First-principles data

gaseous TeCl(OMe) (name: chloro(methoxo)tellurium) was studied in binary-encounter-Bethe (BEB) theory on Hartree-Fock orbitals with an ωB97M-V threshold (remark: not checked against measurements), where its total electron-impact ionization cross section Q_ion(70 eV) equals 11.9 Å², its total electron-impact ionization cross section Q_ion(100 eV) equals 11.4 Å², its total electron-impact ionization cross section Q_ion(200 eV) equals 8.90 Å², its total electron-impact ionization cross section Q_ion(500 eV) equals 5.15 Å² and its total electron-impact ionization cross section Q_ion(1000 eV) equals 3.10 Å². the second transition state in the aqueous cleavage of the Ge-H bond of GeH(GeH3)2-H (a cluster model of germanium) by OH⁻ (3 further explicit waters, etchant at 1 mol/L, direct path with no adduct; at this point: H transfer) was studied in ωB97M-V/SMD//B3LYP-D4, where its intrinsic atomic orbital (IAO) charge on the Ge center equals 0.57 e and its IAO-derived partial atomic charge on the H being displaced equals -0.47 e. Within r2SCAN+rVV10, one Zr adatom on free-standing graphene containing a V3 triple vacancy (remark: not checked against measurements; leaving the opening costs more) is found to have a penetration barrier through the sheet from the landing site of 0.03 eV. Within RPBE on rescaled rev-vdW-DF2 geometries, substitutional O on the Si site 4.5 Å below the Mo/Si-terminated (110) surface of tetragonal MoSi2 (remark: the same calculation in rev-vdW-DF2 missed its lab check on pure metals) is found to have a substitution energy of O for Si (O referenced to gas-phase H2O minus H2, Si to solid Si) of 4.07 eV. Within r2SCAN on HSE06 geometries, N_i–N_i in m-HfO2 (charge -1, spin 1/2, about Ci symmetry, nucleus: O with 3 Hf at 2.06 to 2.11 Å and 1 N at 2.34 Å, 2.34 Å from the atom with the most spin, mean of 2 alike) is found to have an electric quadrupole interaction constant eQV_zz/h of O-17 of 2.15 MHz and a net unpaired spin inside the atomic Voronoi polyhedron of 0.027 electrons. A Cl atom (in Cl3H3MoN2; bonded to Mo; one of 3 alike) of the adsorbed product of the step N-MoCl4* + N2H4 → N-MoCl3(NHNH2)* + HCl (earlier: MoCl5 binds at N-H and loses Cl as HCl) on β-Si3N4(0001) (6.0 NH2/nm², 6.0 NH/nm²) (coverage 0.67 per nm²) was studied in r2SCAN ΔSCF on r2SCAN+rVV10 geometries (remark: its lab check passed, but had no case like this; the product may have lower forms), where its Cl 2p3/2 core-electron binding energy (CEBE) from the adsorbate-free substrate's vacuum level on a scale anchored to one measured line equals 201.91 eV. The etch step (*C)3Si(OH) + HF(g) + HF(g) → (*C)3SiF + HF(g) + H2O(g) (HF replacing OH, with a second HF as the proton's relay) on 4H-SiC(0001), with one OH on each top Si atom (0.98 nm² cell) was studied in ωB97M-V//r2SCAN+rVV10 with a CCSD(T) cluster correction (remark: not checked against measurements; on the hexagonally stacked one of this polytype's two terraces), where its co-adsorption energy of both molecules before reaction (negative if bound) equals -0.93 eV, its reaction energy ΔE = E(separated products) − E(separated reactants) equals -0.13 eV, its ΔE_rxn (separated reactants → adsorbed products, before desorption) equals -1.04 eV and its energy to desorb both gaseous products equals 0.91 eV. As on In's site in ZnInGaO4 (R3m) (ordered model, neutral) was studied in DFT (PBEsol), where its on-site force constant of As along the softest direction equals 8.7 eV/Å², its As self-force constant in the principal direction of intermediate stiffness equals 10.7 eV/Å² and its on-site IFC of As (stiffest axis) equals 11.5 eV/Å². Within r2SCAN + T-matrix and Boltzmann transport, H_As in GaAs (charge -2, H relaxed off the site, like an interstitial beside a vacancy, no free-carrier scattering, 1e20 defects/cm³, 300 K, relaxation-time approximation) (remark: this method missed its lab check on dopants that give free carriers; the defect's scattering is probably a little low; may not be converged in the phonon mesh; rough, as an atom is too loosely held to be harmonic) is found to have a frequency below which phonons contribute 50% of κ_L of 2.2 THz and a phonon MFP at 50% thermal conductivity accumulation of 21 nm. Within ωB97M-V//r2SCAN+rVV10, the reaction O-H* + MoO2Cl2 → O-MoO2Cl* + HCl at a full inhibitor layer of butylphosphonic acid (bound by BuPO3H2 + OH* → PC4H10O3* + H2O; 3.4 per nm²), less one molecule per cell, on OH-terminated amorphous SiO2 (4.1 OH nm⁻²) (1.45 nm² cell) (remark: not checked against measurements; an unconfirmed saddle; one patch of a glass that a learned potential made; the slab has a lower form) is found to have a transition-state level, with the zero of energy at the separated reactants of -0.18 eV and an activation energy E_a referenced to the adsorbed state of 1.09 eV. Within r2SCAN+rVV10, the etch step (*Ge)(*Si)SiF2 + HF(g) → (*Si)SiF3 + *GeH (HF breaking the Si-Ge back bond; once the site has reacted with 1 HF) on Si0.5Ge0.5(100)-2×1 capped with one H per dimer atom (at a site where one Si atom starts bonded to F at 1.60, F at 1.60, Si at 2.35, Ge at 2.38 Å, 1.22 nm² cell) (remark: one random arrangement of the alloy) is found to have a bond distance of the new Si–F bond in the final state of 1.58 Å and a bond distance of the new Ge–H bond in the final state of 1.54 Å. Within HSE06 hybrid DFT, a vacancy of B in BN (F-43m) (charge -1, spin 1, about Cs symmetry, nucleus: N with 4 B at 1.56 to 1.59 Å, 2.45 Å from the atom with the most spin, mean of 4 alike) is found to have a ¹⁴N Fermi contact hyperfine constant of 3.67 MHz, an axial part b of the ¹⁴N hyperfine interaction (A∥ = a_iso + 2b) of 1.24 MHz, a ¹⁴N quadrupole coupling constant e²qQ/h of 0.13 MHz, an asymmetry of the EFG tensor of 0.10, a net unpaired spin inside the atomic Voronoi polyhedron of 0.038 electrons and a spin-up minus spin-down s occupation in the atom's PAW sphere of 0.003 electrons. the reaction CH3C(CH2)(CH3)NH2* → CH3C(CH)(CH3)NH2* + H* on Rh(111) was studied in rev-vdW-DF2 (remark: not checked against measurements), where its ΔE_rxn (species adsorbed separately) equals -0.26 eV. Within r2SCAN meta-GGA, tetragonal Zr2Si (I4/mcm) (remark: not checked against measurements) is found to have an a-axis Drude plasma energy squared of 7.81 eV² and a square of the intraband plasma energy along the c axis of 22.1 eV². Within HSE06 hybrid DFT, wurtzite AlN alloyed with Mg and Zr at 25% and 25% of the cation sites, respectively (stress-free, one quasi-random Al24Mg12Zr12N48 cell) (remark: this method missed its lab check) is found to have a calculated E_g (counting any defect levels) of 2.96 eV. Within DFT-LDA, wurtzite ZnO alloyed with Li and Sc at 8.33% and 8.33% of the cation sites, respectively (stress-free, one quasi-random Zn40Li4Sc4O48 cell) (remark: not checked against measurements) is found to have a longitudinal wave velocity along the c axis at constant electric displacement of 5.81 km/s. Within rev-vdW-DF2, an adlayer of TiCp on Si-terminated C49-TiSi2(021) (axes a < c < b) (1.36 nm² cell) (remark: not checked against measurements; lies above a mixture of thinner and denser layers in rev-vdW-DF2) is found to have an average formation energy per adsorbate with respect to solid Ti, CH4 gas and H2 gas, 3.7 adsorbates/nm² of 3.77 eV. cubic TiN (Fm-3m) (in compression along [100], other stresses relaxed) was studied in r2SCAN meta-GGA (remark: past the first instability in r2SCAN), where its (V − V_0)/V_0 at 26% strain in compression equals -12.0 %, its (V − V_0)/V_0 at 28% strain in compression equals -10.9 % and its (V − V_0)/V_0 at 30% strain in compression equals -8.2 %. A Ti atom (in C6H18N3Ti; bonded to 3 N, and to 3 O of the surface) of the adsorbed product of the step O-H* + Ti(NMe2)4 → O-Ti(NMe2)3* + HNMe2 on amorphous Ta2O5 with a surface OH density of 4.7 nm⁻² (coverage 0.79 per nm²) was studied in PBEsol ΔSCF on r2SCAN+rVV10 geometries (remark: not checked against measurements; one small patch, and a learned potential made the glass; the surface is metastable, as it has a lower form; the product may have lower forms; less sure for a transition metal in a compound), where its core-level Ti 2p3/2 binding-energy shift (relative to Ti bonded to 4 N in gaseous Ti(NMe2)4) equals 0.43 eV. orthorhombic TaRuP (Pnma) (r2SCAN structure, axes b < a < c) was studied in r2SCAN + Boltzmann transport with a constant relaxation time (remark: this method missed its lab check on Hall coefficients for a constant mean free path; a component's sign depends on the scattering that is assumed; so anisotropic that a polycrystal's value can lie far from the mean), where its weak-field ordinary Hall coefficient at 295 K with the magnetic field along the a axis equals -0.108 ×10⁻¹⁰ m³/C, its ordinary R_H at 295 K (H ∥ b, low-field limit, negative if electron-like) equals -9.78 ×10⁻¹⁰ m³/C, its normal Hall coefficient at 295 K in a weak magnetic field parallel to c (negative for n-type conduction) equals -13.6 ×10⁻¹⁰ m³/C and its ordinary Hall effect (OHE) coefficient averaged over orientations at 295 K (weak field, negative for electrons) equals -7.84 ×10⁻¹⁰ m³/C. dissociative electron ionisation of an isolated AlOCl2 molecule into AlCl2⁺, atomic oxygen and 2 outgoing electrons was studied in B2GP-PLYP-D3(BJ)//ωB97X-D3(BJ) (remark: not checked against measurements), where its 0 K thermochemical threshold energy equals 12.30 eV. Within r2SCAN meta-GGA, slip on (110) with slip vector [001] in cubic CuPd (Pm-3m) is found to have a magnitude of the slip vector of 2.980 Å. O vacancy with 2 added H atoms near the amorphous Al2O3/amorphous InGaZn4O7 interface (1.0 Å into the amorphous InGaZn4O7 from interface 1) was studied in r2SCAN meta-GGA (remark: one site in one model; one charge is only metastable; the glass itself may hold the carrier; the passivant doesn't stay bonded at the defect; the same calculation in HSE06 missed its lab check), where its +4/+2 trap level above the valence band edge of amorphous InGaZn4O7 equals 1.36 eV. Al_Co–V_Co in fluorite-type CoSi2 (in the lowest form on its migration path) was studied in RPBE (remark: a rival form or path lies close; not checked against measurements), where its lowest principal elastic dipole moment (positive sign: defect expands the lattice) equals 3.2 eV, its intermediate eigenvalue of the elastic dipole tensor (positive for lattice expansion) equals 7.0 eV and its largest principal value of the elastic dipole tensor (positive for lattice expansion) equals 7.1 eV. polar orthorhombic (Pca21) ZrO2 with La on 3.12% of the cation sites and F on 1.56% of the anion sites (stress-free, one quasi-random Zr31LaO63F cell, lowest unconstrained path found for polarization reversal in 32 formula units) was studied in r2SCAN+rVV10 (remark: not checked against measurements; its saddle is one of uniform reversal), where its transition-state energy for polarization switching, relative to the initial polar state equals 37.4 meV per formula unit. Within r2SCAN+rVV10, wurtzite GaN alloyed with Li and Si at 4.17% and 8.33% of the cation sites, respectively (stress-free, one quasi-random Ga42Si4Li2N48 cell) (remark: not checked against measurements) is found to have a longitudinal wave velocity along the c axis at constant electric displacement of 8.32 km/s. An O atom (bonded to 1 In, 1 Ga and 2 Zn; 3.00 Å from the defect) at an O vacancy holding one H (charge +1; as H on metal; the missing O was bonded to 1 In and 3 Zn; nearest metals Zn at 1.7 Å, Zn at 1.9 Å, In at 2.2 Å, Zn at 2.5 Å and Ga at 3.6 Å) in a-In–Ga–Zn–O with cation ratio In:Ga:Zn = 1:1:4 was studied in r2SCAN meta-GGA (remark: not checked against measurements; a learned potential made the glass; without the cell's charged background, about 0.2 eV higher per unit of positive charge; with the core hole its sign may differ), where its initial-state O 1s binding energy relative to the average for oxygen in the defect-free film equals 0.23 eV and its ΔE_B(O 1s, initial state) with respect to the same site in the defect-free cell equals 0.29 eV. adsorbed Ta(CH3)I4 + adsorbed H → adsorbed TaI4 + adsorbed CH4 on Al-terminated Al3Ta(110) was studied in optB88-vdW//rev-vdW-DF2 (remark: the same calculation in rev-vdW-DF2 missed its lab check), where its reaction barrier referenced to the separately adsorbed reactants equals 0.74 eV. Within r2SCAN meta-GGA, MgCu2-type Al2Sc (remark: not checked against measurements) is found to have an open Fermi surface sheets as a percentage of total Fermi surface area of 86 % and a S_h,closed/S_FS (area ratio, closed hole pockets to total Fermi surface) of 15 %. Within LAK on r2SCAN geometries, a Ga atom (bonded to 6 O at 1.92 to 2.05 Å) in a-In–Ga–Zn–O with cation ratio In:Ga:Zn = 1:4:1 (defect-free, quenched sample 2) (remark: such values missed their lab check; a learned potential made the glass) is found to have a ⁷¹Ga quadrupolar coupling constant C_Q of 10.8 MHz. Within HSE06-D3//r2SCAN+rVV10, Si(100)-(2×1) with one OH and one H on each dimer (OH all on the same side of the row) and adsorbed MoOCl4 (coverage 0.85 per nm², reacted: split into MoCl4 (on O) and O (on Si), 1 Mo-O bond opened) (remark: not checked against measurements; other products may be lower) is found to have a reactive adsorption energy E_ads vs. gas-phase adsorbate (more negative = stronger binding) of -3.48 eV. Within r2SCAN meta-GGA, interstitial Mo in a-C:H (36 at.% H) (charge +2, Fermi level at mid-gap, mean over cells' lowest sites) (remark: not checked against measurements; the glass is a bond-switching model; charge or spin leaves the guest in some cells) is found to have a dissolution energy relative to bulk Mo of 5.51 eV and an E_sol vs. isolated Mo atom of -0.11 eV.